Calculated properties

| Crystal | Symmetry | System | Method | Remark | Result |
|---|---|---|---|---|---|
| reaction Al(CH3CH(CH2)CH3)2* → Al(CH3CH(CH2)CH3)* + CH3CH(CH2)CH3* on Al-terminated RuAl(100) | - | - | r2SCAN+rVV10//rev-vdW-DF2 | this method puts whole depositions too far uphill | Δ_rE for separately adsorbed species 0.58 eV |
| alpha-Al₂O₃ | - | copper hopping between interstitial positions, path: the lowest for long-range travel within one plane, charge +1 | DFT-r2SCAN | not checked against measurements | diffusion barrier at -1.5% volume change under isotropic (hydrostatic) strain 1.970 eV; diffusion barrier at +1.5% volume change under isotropic (hydrostatic) strain 1.774 eV; activation energy for migration under -2% biaxial strain in the (001) plane 2.100 eV; activation energy for migration under +2% biaxial strain in the (001) plane 1.644 eV; diffusion barrier for the most favourable orientation under uniaxial [100] loading, strain -1% 1.856 eV; diffusion barrier for the most favourable orientation under uniaxial [100] loading, strain +1% 1.791 eV |
| NiSi | Pnma | interstitial Cl, Cl takes a site of Si and pushes that atom out, under 1 bar of Cl2, if no compound forms | RPBE on rescaled r2SCAN geometries | not checked against measurements; the small cell strains the interstitial, raising its energy | log10 of the equilibrium concentration of dissolved Cl in atoms per host atom at 100 °C -66.8; log10 of the equilibrium concentration of dissolved Cl in atoms per host atom at 400 °C -39.0; log10 of the equilibrium concentration of dissolved Cl in atoms per host atom at 800 °C -26.1 |
| tetragonal P42/nmc ZrO₂ with Mg and Nb substituting 3.12% and 6.25% of the cations, respectively | - | σ = 0, single SQS configuration, Zr₂₉Nb₂MgO₆₄ | DFT-HSE06 | not checked against measurements | short lattice constant of the pseudocubic cell 5.065 Å; second-longest pseudocubic lattice parameter 5.065 Å; length of the longest pseudocubic cell edge 5.206 Å |
| low-density amorphous InGaZnO₄ (5.53 g/cm³) | - | Zn atom (bonded to 4 O; 3.15 Å from the defect) at interstitial H (charge +1; as a hydroxyl; nearest metals In at 2.5 Å, Zn at 2.6 Å, Zn at 2.8 Å, Ga at 2.9 Å and Zn at 3.2 Å) | DFT-r2SCAN | such values missed their lab check; a learned potential made the glass | electric quadrupole interaction constant C_Q(⁶⁷Zn) 19.9 MHz; η (EFG) 0.76 |
| gaseous [W(OH)5]2 | - | - | ωB97M(2)//PBE0-D3(BJ) | a ground state's spin is unsure | energy of the broken-symmetry singlet relative to the triplet -0.1 kJ/mol |
| MgO | - | (V_Mg–V_Mg) defect complex, charge -2, spin 1, about D2h symmetry, nucleus: Mg with 6 O at 2.01 to 2.16 Å, 2.04 Å from the atom with the most spin, mean of 4 alike | DFT-HSE06 | the isotropic part lacks core polarization | isotropic hyperfine constant a(²⁵Mg) 1.56 MHz; magnesium-25 anisotropic HFCC b defined by A∥ = a_iso + 2b -0.38 MHz |
| the gas-phase dissociation SiMe3Br⁻ (in loosely held pieces) → SiMe3 + Br⁻ | - | - | ωB97M-V//ωB97X-D3(BJ) | not checked against measurements; the ion is at best metastable | dissociation energy D_0 0.44 eV |
| Be/Ta co-substituted anatase TiO₂ with 1 Be and 2 Ta on the Ti sublattice per 8 f.u. | - | most stable of the configurations tested, unstressed | HSE06 on r2SCAN+rVV10 geometries | the same calculation in r2SCAN+rVV10 missed its lab check; the rutile cell is partly reconstructed; these methods wrongly put other TiO2 phases below rutile | total energy referenced to the rutile polymorph -4.2 meV per formula unit |
| nitrogen at the Σ17 (530) symmetric grain boundary with tilt axis [001] in body-centred cubic molybdenum | - | solute in interstitial positions, 3.46 per nm² of boundary area | PBEsol + Landauer transport | the same calculation in r2SCAN missed its lab check on pure metals' clean boundaries; may not be converged | ΔRA relative to the clean boundary 0.113 fΩ m²; area-specific resistance 0.924 fΩ m²; 1 − T̄ (T̄ = mean electron transmission probability) 53.3 %; Landauer conductance divided by cross-sectional area 0.5771 ×10¹⁵ S/m² |
| otherwise hydrogen-terminated Si(110) surface | - | band of the Si-N stretch of NH2 bonded to Si (mixed with the motion of the slab's own bonds; one mode per cell) at the reacting site after the step NH3(g) → NH2* + H* (at two bonded surface atoms (bare Si and bare Si)), A_cell = 1.3 nm² | rev-vdW-DF2 | not checked against measurements; the product may have lower forms | out-of-plane IR intensity per cell 7.2 km/mol |
| SiCl₂F₂* dissociation to SiClF₂* + Cl* on Si-terminated RhSi(011), a MnP-type structure indexed with b < a < c | - | - | RPBE//rev-vdW-DF2 | the reactant is unbound in this method, so this means little | transition-state energy relative to the adsorbed reactant 1.02 eV |